Computed values

## Ga7P2As4Sb (R3m)
r2SCAN results
theoretical energy gap: 0.20 eV